Relaxed structures from a DFT study of these cases:
- an O vacancy with added 2 H near the interface of Hf0.5Zr0.5O2/SiO2 on Si(001)
- an O vacancy near the interface of Hf0.5Zr0.5O2/SiO2 on Si(001)

They can include metastable forms and reference structures, such as a clean host or a free molecule. Learned potentials proposed many of the starting structures, and made any amorphous part.

A periodic cell (H6Hf17O129Si122Zr16, charge +4), relaxed in r2SCAN:
290
Lattice="10.8885 0 0 0 10.8885 0 1.0861 -0.355 38.0228" pbc="T T T"
O 2.88 2.762 0.193
O 8.343 8.123 0.235
Si 4.07 3.873 0.301
Si 9.483 9.279 0.294
Si 2.039 7.065 0.388
Si 4.135 9.412 0.416
Si 1.627 1.754 0.453
Si 7.211 6.989 0.495
Si 7.535 1.795 0.582
Si 9.207 3.584 0.614
Si 2.863 0.067 1.643
Si 0.272 8.157 1.579
Si 5.705 2.788 1.686
Si 8.508 0.033 1.759
Si 8.331 5.394 1.804
Si 3.059 5.48 1.752
Si 5.656 8.22 1.763
Si 0.121 2.786 1.888
Si 4.297 1.394 2.994
Si 9.803 6.803 3.002
Si 1.556 9.55 3.01
Si 1.586 4.177 3.083
Si 4.368 6.828 3.139
Si 7.056 9.585 3.064
Si 9.808 1.314 3.219
Si 6.953 4.122 3.17
Si 5.653 0.045 4.415
Si 2.951 2.754 4.407
Si 2.935 8.211 4.413
Si 8.427 8.176 4.396
Si 0.283 -0.038 4.519
Si 8.371 2.729 4.473
Si 0.231 5.505 4.467
Si 5.667 5.482 4.553
Si 1.625 1.386 5.804
Si 7.002 1.382 5.799
Si 4.275 4.101 5.814
Si 9.754 4.11 5.794
Si 7.076 6.848 5.817
Si 1.589 6.864 5.792
Si 9.759 9.513 5.805
Si 4.305 9.562 5.779
Si 8.387 0.013 7.136
Si 2.968 0.031 7.189
Si 0.232 2.742 7.161
Si 5.653 2.746 7.166
Si 2.933 5.492 7.156
Si 8.409 5.465 7.194
Si 0.227 8.179 7.189
Si 5.68 8.204 7.163
Si 4.327 1.393 8.539
Si 9.731 1.379 8.496
Si 1.586 4.132 8.496
Si 7.013 4.098 8.515
Si 4.311 6.828 8.512
Si 9.763 6.829 8.547
Si 1.585 9.548 8.521
Si 7.049 9.561 8.507
Si 5.716 0.037 9.882
Si 11.069 0 9.867
Si 8.355 2.721 9.887
Si 2.966 2.801 9.86
Si 5.662 5.458 9.894
Si 11.122 5.458 9.893
Si 2.964 8.198 9.891
Si 8.386 8.197 9.897
Si 1.568 1.412 11.099
Si 9.706 4.11 11.193
Si 1.595 6.827 11.231
Si 7.015 6.832 11.228
Si 4.383 9.552 11.206
Si 7.028 1.367 11.309
Si 4.33 4.106 11.293
Si 9.708 9.56 11.288
Si 3.009 0.134 12.411
Si 11.051 2.684 12.475
Si 2.969 5.508 12.623
Si 8.38 5.485 12.591
Si 5.706 8.187 12.644
Si 11.109 8.181 12.589
Si 8.324 -0.023 12.733
Si 5.685 2.733 12.699
Si 1.514 4.071 13.748
Si 1.705 9.617 13.675
Si 4.278 1.342 13.998
Si 9.761 1.357 13.962
Si 7.068 4.125 14.013
Si 9.734 6.847 13.972
Si 4.295 6.888 14.028
Si 6.989 9.495 14.18
Si 0.559 0.169 15.09
Si 2.571 2.531 15.121
Si 10.938 5.222 15.134
Si 3.291 8.725 15.144
Si 8.736 3.007 15.286
Si 5.898 5.727 15.306
Si 5.074 10.393 15.275
Si 8.214 7.866 15.5
O 1.544 1.359 15.629
O 9.854 4.125 15.765
O 7.052 6.763 15.831
H 0.798 5.851 16.247
O 11.146 10.122 16.404
O 2.885 3.39 16.464
O 2.426 8.459 16.539
H 5.345 -0.112 16.691
O 8.149 2.324 16.654
O 5.184 5.158 16.65
O 8.884 8.172 16.981
Si 1.294 9.291 17.352
Si 2.507 3.463 18.026
Si 7.904 2.796 18.178
Si 5.288 4.627 18.157
O 9.936 6.082 18.244
O 11.257 8.304 18.23
O 6.445 3.485 18.253
O 1.057 4.215 18.264
Si 9.765 7.694 18.254
O 2.09 10.297 18.317
O 2.423 1.989 18.628
O 9.241 3.621 18.632
O 3.802 4.2 18.671
Si 10.467 4.656 18.76
O 7.849 1.528 19.175
O 5.783 5.768 19.195
Si 1.929 0.643 19.325
O 11.21 0.854 19.66
O 9.072 8.182 19.662
O 6.349 10.309 19.949
Si 7.4 0.539 20.34
O 10.653 4.794 20.426
O 9.005 10.678 20.648
O 2.716 0.312 20.675
Si 6.203 5.431 20.727
O 7.601 4.633 20.835
H 0.662 4.949 20.769
Si 10.33 0.847 20.979
Si 8.968 8.971 21.062
O 3.568 8.174 21.224
Hf 5.448 8.891 21.167
O 6.16 6.892 21.431
O 3.022 2.905 21.519
O 5.13 4.465 21.454
O 2.714 5.61 21.462
O 9.849 2.235 21.629
O 7.169 1.243 21.771
O 7.548 8.895 21.807
Si 3.614 4.313 21.939
Zr 9.162 4.253 21.982
Si 2.786 7.103 22.15
O 10.075 8.718 22.169
O 11.064 0.252 22.282
O 4.886 10.474 22.447
Hf 3.02 1.08 22.455
O 1.28 7.5 22.623
O 8.905 6.148 22.651
O 11.019 4.598 23.088
Zr 7.048 7.412 23.333
Zr 11.556 9.453 23.42
Hf 6.254 0.78 23.462
O 1.505 2.079 23.468
O 2.513 10.155 23.494
O 3.54 4.46 23.615
O 3.628 7.077 23.561
O 4.529 1.863 23.665
O 8.722 3.162 23.776
O 6.58 5.442 23.847
Zr 10.509 6.508 23.844
Hf 10.45 1.792 23.858
Zr 4.456 9.124 24.145
Hf 1.651 3.964 24.427
O 6.76 10.007 24.477
O 8.653 7.956 24.625
H 8.629 8.923 24.717
O 10.461 -0.003 24.797
Hf 4.746 5.807 24.855
O 5.674 7.626 24.858
O 11.221 8.205 25.002
Zr 7.673 4.288 25.198
O 1.153 5.757 25.155
O 6.648 1.629 25.296
O 4.551 -0.075 25.439
O 11.033 2.926 25.441
O 9.279 5.662 25.369
Zr 4.564 2.3 25.721
O 5.528 4.037 25.674
O 3.209 8.619 25.811
O 2.694 3.076 25.946
O 3.514 5.918 26.438
Hf 1.797 7.254 26.368
Zr 6.555 -0.15 26.53
O 7.006 6.081 26.534
Hf 8.752 7.162 26.673
O 8.695 9.306 26.837
O 1.818 0.684 26.865
Hf 10.486 10.283 26.872
O 7.876 3.652 27.087
Zr 3.271 10.233 27.072
O 1.259 9.138 27.227
O 10.119 1.292 27.287
Hf 1.074 2.506 27.331
O 4.811 1.184 27.448
O 10.652 6.945 27.515
O 5.478 9.388 27.569
O 7.335 1.026 28.088
O 10.425 3.83 28.235
Zr 6.726 5.028 28.266
Hf 8.879 2.388 28.411
O 2.273 3.77 28.429
O 2.286 7.032 28.371
O 5.061 3.844 28.514
Zr 3.567 5.427 28.574
O 8.442 6.194 28.637
O 5.364 6.55 28.893
O 10.576 10.101 29.012
Hf 10.248 5.642 29.104
O 2.955 9.762 29.105
Zr 1.114 8.557 29.245
Zr 5.709 1.858 29.262
O 1.004 1.785 29.441
Hf 5.675 8.556 29.432
O 7.408 3.413 29.553
O 5.533 -0.177 29.96
O 3.796 1.618 29.972
O 9.292 1.811 30.333
Hf 2.388 2.984 30.342
O 11.173 7.002 30.268
O 7.389 8.369 30.281
O 2.967 5.093 30.439
Zr 10.892 0.442 30.682
Hf 3.715 10.553 30.765
O 9.681 4.636 30.918
O 4.495 8.606 31.027
O 1.034 9.416 31.1
O 5.929 2.526 31.367
Zr 7.997 3.203 31.563
O 2.013 0.927 31.734
O 1.131 3.72 31.829
Si 7.752 8.461 31.866
O 7.146 4.954 32.126
O 9.224 7.906 32.126
O 3.584 3.411 32.164
Si 10.664 4.514 32.196
O 2.468 7.26 32.347
Hf 11.199 7.908 32.316
O 9.944 0.104 32.423
O 7.522 9.978 32.362
Si 4.902 2.62 32.62
Zr 2.633 5.225 32.585
O 6.59 7.609 32.709
O 7.873 1.697 32.8
O 11.27 5.869 32.802
O 3.238 9.885 32.863
O 4.299 1.131 32.959
O 4.799 5.998 33.032
Si 8.459 0.219 33.06
Si 2.765 0.524 33.148
Si 6.457 5.99 33.13
Hf 4.115 8.008 33.07
O 9.816 3.595 33.248
O 5.494 3.327 33.963
O 11.198 8.785 34.069
O 1.938 0.826 34.456
O 2.501 5.237 34.535
O 7.242 5.896 34.557
O 8.281 0.027 34.676
Si 10.015 3.444 34.913
O 3.472 7.653 34.921
O 11.556 2.936 35.237
O 9.302 7.483 35.349
O 8.844 2.474 35.412
O 3.533 2.558 35.45
O 9.635 4.917 35.445
Si 5.163 2.808 35.487
Si 10.784 8.17 35.494
O 6.235 1.572 35.637
Si 1.996 1.999 35.584
Si 8.503 6.091 35.572
Si 2.494 6.499 35.552
Si 7.841 1.217 35.682
O 11.874 7.025 35.831
O 5.491 3.819 36.729
O 10.835 9.253 36.732
O 1.902 1.293 37.039
O 2.91 5.915 37.013
O 7.848 6.054 37.061
O 8.166 0.752 37.189
H 5.861 9.624 37.224
H 10.802 3.667 37.324
O 4.132 7.92 37.992

A periodic cell (H6Hf17O129Si122Zr16, charge +2), relaxed in r2SCAN:
290
Lattice="10.8885 0 0 0 10.8885 0 1.0861 -0.355 38.0228" pbc="T T T"
O 2.882 2.748 0.148
O 8.343 8.112 0.191
Si 4.068 3.864 0.326
Si 9.479 9.273 0.321
Si 2.03 7.065 0.423
Si 4.124 9.402 0.438
Si 1.632 1.746 0.472
Si 7.208 6.989 0.517
Si 7.527 1.787 0.615
Si 9.193 3.572 0.635
Si 2.855 0.06 1.645
Si 0.262 8.153 1.582
Si 5.696 2.782 1.688
Si 8.505 0.022 1.763
Si 8.32 5.393 1.804
Si 3.056 5.473 1.751
Si 5.651 8.213 1.766
Si 0.124 2.778 1.884
Si 4.29 1.387 3.01
Si 9.795 6.798 3.02
Si 1.552 9.543 3.025
Si 1.58 4.173 3.098
Si 7.048 9.58 3.082
Si 9.809 1.307 3.226
Si 6.949 4.115 3.179
Si 4.367 6.818 3.153
Si 5.646 0.037 4.414
Si 2.944 2.75 4.401
Si 2.933 8.201 4.406
Si 8.419 8.172 4.394
Si 0.28 -0.042 4.518
Si 8.368 2.719 4.463
Si 0.229 5.502 4.465
Si 5.667 5.477 4.553
Si 1.623 1.382 5.812
Si 6.998 1.377 5.803
Si 4.269 4.095 5.818
Si 9.75 4.102 5.797
Si 7.074 6.844 5.827
Si 1.585 6.862 5.8
Si 9.753 9.509 5.811
Si 4.299 9.551 5.787
Si 8.382 0.01 7.126
Si 2.928 5.488 7.146
Si 2.965 0.026 7.18
Si 0.228 2.737 7.15
Si 5.648 2.741 7.155
Si 8.407 5.459 7.184
Si 0.223 8.175 7.18
Si 5.675 8.198 7.155
Si 4.325 1.388 8.538
Si 9.728 1.373 8.495
Si 1.582 4.128 8.494
Si 7.008 4.092 8.514
Si 4.306 6.822 8.512
Si 9.762 6.822 8.547
Si 1.58 9.543 8.522
Si 7.046 9.558 8.507
Si 2.963 2.796 9.845
Si 5.714 0.032 9.868
Si 11.066 -0.004 9.853
Si 8.352 2.717 9.868
Si 5.658 5.453 9.878
Si 11.119 5.451 9.882
Si 2.959 8.193 9.877
Si 8.384 8.193 9.881
Si 1.563 1.41 11.094
Si 9.702 4.102 11.189
Si 1.592 6.822 11.227
Si 7.012 6.827 11.22
Si 4.376 9.553 11.2
Si 7.027 1.364 11.3
Si 4.326 4.103 11.285
Si 9.707 9.554 11.281
Si 3.005 0.129 12.39
Si 11.046 2.681 12.457
Si 2.966 5.502 12.609
Si 8.376 5.482 12.568
Si 5.7 8.182 12.622
Si 11.108 8.178 12.575
Si 8.323 -0.025 12.716
Si 5.683 2.729 12.679
Si 1.511 4.062 13.743
Si 1.7 9.619 13.672
Si 4.275 1.338 13.982
Si 9.759 1.354 13.96
Si 7.066 4.124 14.004
Si 9.73 6.841 13.962
Si 4.295 6.881 14.02
Si 6.985 9.491 14.163
Si 0.559 0.173 15.076
Si 2.574 2.519 15.098
Si 10.929 5.216 15.116
Si 3.294 8.722 15.121
Si 8.734 3.01 15.264
Si 5.901 5.727 15.284
Si 5.07 10.385 15.251
Si 8.205 7.863 15.471
O 1.548 1.357 15.64
O 9.849 4.123 15.782
O 7.048 6.762 15.841
H 0.789 5.844 16.233
O 11.147 10.137 16.412
O 2.901 3.373 16.457
O 2.436 8.466 16.537
O 5.193 5.155 16.646
H 5.33 -0.122 16.672
O 8.144 2.33 16.651
O 8.878 8.173 16.968
Si 1.298 9.293 17.334
Si 2.514 3.457 18.005
Si 5.287 4.628 18.144
Si 7.904 2.799 18.165
O 9.934 6.084 18.248
Si 9.767 7.699 18.226
O 11.261 8.304 18.22
O 6.447 3.488 18.277
O 1.062 4.207 18.261
O 2.087 10.284 18.333
O 2.425 1.992 18.64
O 9.239 3.619 18.646
O 3.802 4.198 18.669
Si 10.469 4.653 18.735
O 7.853 1.534 19.178
O 5.772 5.766 19.199
Si 1.928 0.641 19.317
O 11.209 0.857 19.663
O 9.081 8.187 19.651
O 6.348 10.318 19.965
Si 7.404 0.548 20.339
O 10.661 4.791 20.414
O 2.705 0.319 20.681
H 0.673 4.945 20.745
Si 6.198 5.431 20.724
O 9.007 10.682 20.651
O 7.6 4.638 20.845
Si 10.331 0.848 20.979
Si 8.975 8.968 21.048
O 3.567 8.184 21.248
Hf 5.453 8.889 21.177
O 6.156 6.889 21.436
O 3.025 2.908 21.534
O 5.137 4.463 21.468
O 2.725 5.614 21.472
O 9.854 2.235 21.638
O 7.178 1.249 21.776
O 7.558 8.889 21.801
Si 3.62 4.315 21.948
Zr 9.174 4.26 21.961
Si 2.788 7.104 22.161
O 10.082 8.721 22.161
O 11.059 0.255 22.288
O 4.88 10.494 22.448
Hf 3.026 1.077 22.453
O 1.28 7.496 22.632
O 8.917 6.145 22.651
O 11.031 4.598 23.088
Zr 7.037 7.429 23.334
Zr 11.55 9.455 23.421
Hf 6.256 0.788 23.462
O 1.509 2.076 23.475
O 2.508 10.155 23.498
O 3.545 4.463 23.626
O 3.622 7.076 23.576
O 4.534 1.874 23.67
O 8.729 3.172 23.774
Zr 10.515 6.506 23.842
Hf 10.453 1.796 23.855
O 6.581 5.452 23.858
Zr 4.456 9.127 24.134
Hf 1.654 3.964 24.429
O 6.767 10.021 24.483
O 8.654 7.958 24.626
H 8.639 8.923 24.725
O 10.461 0.001 24.8
Hf 4.75 5.817 24.865
O 5.671 7.637 24.871
O 11.223 8.206 25.007
Zr 7.682 4.297 25.192
O 1.161 5.757 25.158
O 6.651 1.641 25.296
O 4.552 -0.07 25.442
O 11.037 2.929 25.444
O 9.289 5.662 25.37
Zr 4.568 2.311 25.72
O 5.533 4.047 25.686
O 3.211 8.622 25.818
O 2.697 3.076 25.953
O 3.517 5.919 26.447
Hf 1.801 7.255 26.376
Zr 6.543 -0.134 26.53
O 7.019 6.092 26.537
Hf 8.769 7.163 26.674
O 8.719 9.298 26.845
O 1.814 0.682 26.867
Hf 10.499 10.289 26.877
O 7.882 3.659 27.085
Zr 3.273 10.233 27.077
O 1.264 9.137 27.237
O 10.122 1.296 27.29
Hf 1.078 2.51 27.337
O 4.819 1.193 27.448
O 10.668 6.934 27.514
O 5.475 9.398 27.576
O 7.337 1.033 28.088
O 10.43 3.834 28.237
Zr 6.735 5.034 28.264
Hf 8.884 2.393 28.415
O 2.275 3.779 28.432
O 2.304 7.047 28.38
O 5.069 3.852 28.517
Zr 3.574 5.433 28.586
O 8.451 6.2 28.64
O 5.374 6.557 28.894
O 10.587 10.107 29.018
Hf 10.254 5.643 29.114
O 2.958 9.781 29.116
Zr 5.715 1.87 29.27
Zr 1.123 8.564 29.261
O 1.01 1.792 29.44
Hf 5.678 8.563 29.438
O 7.416 3.422 29.554
O 5.547 -0.165 29.966
O 3.801 1.627 29.968
O 9.3 1.817 30.331
Hf 2.392 2.991 30.349
O 11.184 7.002 30.268
O 7.393 8.372 30.282
O 2.975 5.095 30.444
Zr 10.899 0.448 30.693
Hf 3.732 10.566 30.778
O 9.687 4.641 30.921
O 4.499 8.615 31.027
O 1.027 9.419 31.113
O 5.927 2.542 31.365
Zr 8.001 3.212 31.574
O 2.014 0.93 31.73
O 1.13 3.72 31.83
Si 7.759 8.458 31.87
O 7.145 4.962 32.123
O 9.231 7.9 32.114
O 3.583 3.412 32.168
Si 10.665 4.513 32.206
Hf 11.204 7.911 32.341
O 9.944 0.117 32.424
O 2.469 7.262 32.351
O 7.533 9.976 32.361
Si 4.904 2.624 32.628
Zr 2.634 5.225 32.608
O 6.595 7.61 32.708
O 7.865 1.692 32.782
O 11.276 5.867 32.806
O 4.301 1.124 32.928
O 3.235 9.887 32.861
O 4.802 6.003 33.032
Si 8.459 0.222 33.069
Si 6.461 5.992 33.14
Hf 4.112 8.009 33.09
Si 2.763 0.527 33.151
O 9.809 3.595 33.247
O 5.495 3.324 33.967
O 11.179 8.8 34.074
O 1.933 0.828 34.451
O 2.513 5.247 34.542
O 7.243 5.896 34.558
O 8.275 0.034 34.676
Si 10.013 3.444 34.928
O 3.468 7.654 34.921
O 11.558 2.935 35.218
O 9.295 7.485 35.33
O 8.831 2.475 35.391
O 3.53 2.556 35.418
O 9.634 4.923 35.432
Si 5.16 2.808 35.507
Si 10.77 8.181 35.512
O 6.23 1.565 35.625
Si 1.996 1.995 35.598
Si 8.5 6.096 35.591
Si 2.49 6.504 35.579
Si 7.836 1.217 35.703
O 11.863 7.023 35.795
O 5.491 3.82 36.733
O 10.838 9.253 36.74
O 1.905 1.284 37.037
O 2.892 5.921 37.027
O 7.842 6.054 37.065
O 8.172 0.756 37.194
H 5.852 9.613 37.242
H 10.754 3.625 37.32
O 4.123 7.913 37.98

A periodic cell (H6Hf17O129Si122Zr16, charge +2), relaxed in r2SCAN:
290
Lattice="10.8885 0 0 0 10.8885 0 1.0861 -0.355 38.0228" pbc="T T T"
O 2.897 2.724 0.108
O 8.371 8.093 0.187
Si 4.064 3.864 0.282
Si 9.493 9.271 0.287
Si 1.635 1.734 0.425
Si 2.046 7.057 0.396
Si 4.157 9.378 0.415
Si 7.242 6.97 0.522
Si 7.548 1.806 0.591
Si 9.233 3.581 0.612
Si 2.887 0.053 1.609
Si 0.295 8.165 1.559
Si 8.533 0.028 1.732
Si 5.72 2.804 1.662
Si 3.08 5.469 1.73
Si 8.37 5.389 1.808
Si 5.688 8.207 1.761
Si 0.16 2.776 1.864
Si 4.334 1.382 2.979
Si 9.851 6.799 3.01
Si 1.601 9.54 3.01
Si 1.626 4.161 3.087
Si 4.409 6.804 3.14
Si 7.098 9.577 3.069
Si 9.851 1.299 3.205
Si 6.992 4.11 3.172
Si 5.703 0.043 4.397
Si 3.006 2.745 4.389
Si 2.99 8.199 4.397
Si 8.482 8.175 4.387
Si 0.337 -0.039 4.506
Si 8.424 2.716 4.453
Si 0.291 5.503 4.457
Si 5.724 5.479 4.55
Si 1.694 1.378 5.806
Si 7.065 1.371 5.799
Si 4.339 4.084 5.816
Si 9.818 4.098 5.79
Si 7.144 6.843 5.824
Si 1.656 6.854 5.798
Si 9.826 9.505 5.811
Si 4.371 9.55 5.777
Si 8.46 0.011 7.127
Si 0.309 2.74 7.148
Si 3.007 5.482 7.147
Si 3.048 0.027 7.18
Si 5.733 2.743 7.16
Si 8.49 5.461 7.185
Si 0.307 8.173 7.184
Si 5.758 8.207 7.154
Si 4.417 1.387 8.547
Si 9.823 1.368 8.495
Si 1.666 4.125 8.507
Si 7.108 4.087 8.525
Si 4.399 6.816 8.506
Si 1.681 9.535 8.528
Si 7.137 9.558 8.519
Si 9.854 6.817 8.559
Si 0.282 -0.007 9.854
Si 5.815 0.04 9.887
Si 8.47 2.717 9.882
Si 3.061 2.8 9.858
Si 0.327 5.453 9.909
Si 5.765 5.465 9.879
Si 3.069 8.182 9.884
Si 8.492 8.201 9.896
Si 1.669 1.401 11.103
Si 9.815 4.093 11.233
Si 7.124 6.834 11.233
Si 4.492 9.537 11.212
Si 7.16 1.36 11.316
Si 4.436 4.122 11.287
Si 1.704 6.821 11.253
Si 9.837 9.549 11.303
Si 3.097 0.092 12.388
Si 11.186 2.673 12.499
Si 3.095 5.521 12.641
Si 8.479 5.494 12.596
Si 11.237 8.177 12.62
Si 8.476 -0.026 12.745
Si 5.815 2.756 12.66
Si 5.85 8.203 12.655
Si 1.682 4.039 13.784
Si 1.82 9.614 13.752
Si 4.437 1.305 13.895
Si 9.907 1.342 14.015
Si 7.156 4.153 14.035
Si 9.871 6.812 14
Si 4.421 6.934 14.046
Si 7.196 9.47 14.218
Si 2.797 2.462 15.065
Si 11.08 5.18 15.134
Si 0.712 0.172 15.184
Si 8.845 3.027 15.247
Si 3.508 8.823 15.172
Si 5.29 10.437 15.221
Si 6 5.787 15.326
Si 8.411 7.81 15.596
O 1.725 1.37 15.662
O 9.984 4.099 15.821
O 7.192 6.757 15.902
H 0.949 5.836 16.226
O 3.33 3.193 16.435
H 5.488 -0.011 16.635
O 8.18 2.373 16.616
O 0.488 10.195 16.58
O 5.194 5.356 16.702
O 2.83 8.771 16.695
O 9.1 7.978 17.128
Si 1.525 9.315 17.478
Si 2.791 3.276 17.935
O 1.269 3.929 17.994
O 0.731 8.008 18
Si 7.933 2.845 18.115
Si 5.387 4.821 18.184
O 10.207 5.798 18.189
Si 10.142 7.431 18.249
O 6.82 4.023 18.254
O 2.664 1.841 18.63
Si 10.727 4.345 18.618
O 9.383 3.4 18.741
O 3.996 4.112 18.686
O 2.01 10.175 18.77
O 7.278 1.69 19.005
O 5.69 5.98 19.308
Si 2.018 0.694 19.549
O 9.82 7.782 19.831
O 11.375 1.112 19.943
H 7.852 4.649 19.9
O 6.391 10.233 19.902
Si 7.324 0.644 20.23
O 8.914 0.293 20.321
O 11.147 4.42 20.257
H 1.143 4.761 20.467
O 7.708 4.955 20.817
Si 6.212 5.751 20.809
O 2.875 0.612 20.904
Si 10.19 0.968 21.009
Si 10.217 7.216 21.332
Hf 5.586 9.18 21.321
O 6.485 7.221 21.442
O 3.758 8.28 21.522
O 6.843 1.25 21.644
O 5.187 4.781 21.591
O 2.756 5.845 21.576
O 9.933 2.4 21.815
O 0.992 7.813 21.769
Zr 9.757 4.47 22
Si 2.571 7.375 22.146
O 2.93 3.256 22.21
Si 3.706 4.662 22.211
O 10.534 0.076 22.332
O 9.501 8.153 22.507
O 4.736 10.531 22.64
O 7.024 9.49 22.7
Hf 3.09 1.099 22.774
O 11.331 4.884 23.074
O 2.146 10.034 23.282
Zr 7.386 7.559 23.412
Zr 11.177 9.276 23.404
Hf 6.478 0.67 23.542
O 1.38 1.896 23.526
O 4.839 1.951 23.684
O 8.963 4.599 23.85
O 3.674 4.938 23.832
O 6.719 5.549 23.843
O 2.768 7.512 23.789
Hf 10.289 1.565 23.951
O 8.283 1.899 23.953
O 5.44 7.762 24.104
Hf 1.803 3.833 24.22
Zr 3.987 9.307 24.202
O 10.503 -0.225 24.837
O 11.216 7.777 24.809
Zr 10.226 5.938 24.926
Zr 7.418 3.584 24.986
Hf 5.096 5.947 25.032
O 8.552 7.461 25.003
O 5.885 10.151 25.02
O 3.417 0.347 25.101
O 10.908 3.083 25.262
O 1.229 5.439 25.527
O 6.547 1.609 25.574
O 5.503 3.989 25.643
Zr 4.496 2.138 25.763
O 2.648 2.998 25.858
Hf 1.976 7.296 26.078
O 3.465 8.765 26.098
O 3.648 6.093 26.458
O 6.57 6.279 26.496
O 8.492 9.743 26.613
O 9.639 5.945 26.759
Zr 6.641 10.625 26.831
O 7.867 3.722 26.892
Hf 10.365 10.461 26.945
O 1.321 0.802 26.959
Hf 8.16 7.602 27.017
O 1.085 9.123 26.965
Zr 2.857 10.474 27.036
O 9.819 1.502 27.096
Hf 0.807 2.737 27.209
O 4.637 0.766 27.373
O 6.414 8.755 27.676
Zr 6.446 4.92 28.026
O 1.771 6.849 28.089
O 9.83 7.89 28.202
O 7.191 1.12 28.253
O 4.877 3.556 28.293
O 2.188 3.712 28.334
O 10.289 3.915 28.28
Hf 8.767 2.496 28.48
Zr 3.251 5.454 28.499
O 7.928 6.159 28.725
Hf 9.87 5.829 28.95
O 5.097 6.348 28.933
O 2.647 9.693 28.986
O 10.47 10.333 28.977
Zr 11.605 8.504 29.105
Zr 5.53 1.848 29.282
O 11.687 1.877 29.438
O 7.22 3.482 29.482
Hf 5.663 8.3 29.518
O 5.319 10.45 29.732
O 3.632 1.489 29.915
O 11.042 6.896 30.236
Hf 2.259 2.951 30.28
O 9.153 1.877 30.357
O 2.823 5.058 30.386
O 7.282 8.19 30.484
Hf 3.519 10.357 30.628
Zr 10.799 0.498 30.721
O 9.488 4.679 30.833
O 4.303 8.462 30.985
O 11.683 9.362 31.003
O 5.762 2.51 31.304
Zr 7.844 3.246 31.539
O 1.897 0.862 31.685
O 0.979 3.682 31.735
Si 7.645 8.408 32.049
O 3.436 3.362 32.128
Si 10.513 4.501 32.072
O 7.007 4.964 32.167
O 9.113 7.85 32.279
Hf 11.106 7.858 32.293
O 9.807 0.155 32.425
O 2.338 7.204 32.353
O 7.411 9.963 32.395
Si 4.764 2.591 32.604
Zr 2.466 5.174 32.582
O 7.694 1.704 32.744
O 11.159 5.808 32.745
O 3.127 9.834 32.778
O 4.207 1.095 32.941
O 6.437 7.612 32.882
Si 8.32 0.253 33.06
Si 2.686 0.477 33.091
O 4.673 5.955 33.057
Hf 3.994 7.956 33.086
O 9.688 3.58 33.155
Si 6.324 5.955 33.221
O 5.39 3.307 33.92
O 11.146 8.732 34.044
O 1.878 0.787 34.41
O 2.388 5.217 34.523
O 7.148 5.841 34.615
O 8.173 0.058 34.668
Si 9.936 3.433 34.834
O 3.345 7.633 34.915
O 11.468 2.885 35.144
O 8.74 2.499 35.339
O 9.216 7.476 35.33
O 3.445 2.564 35.388
O 9.596 4.915 35.359
Si 1.922 1.966 35.546
Si 5.074 2.813 35.474
Si 10.708 8.15 35.487
O 6.15 1.58 35.625
Si 8.452 6.066 35.587
Si 2.389 6.466 35.571
Si 7.759 1.245 35.692
O 11.765 6.973 35.825
O 5.428 3.843 36.683
O 10.805 9.246 36.699
O 1.87 1.281 37.006
O 2.854 5.908 37.012
O 7.862 6.001 37.09
O 8.14 0.797 37.178
H 5.894 9.584 37.221
H 10.791 3.647 37.297
O 4.168 7.879 37.95
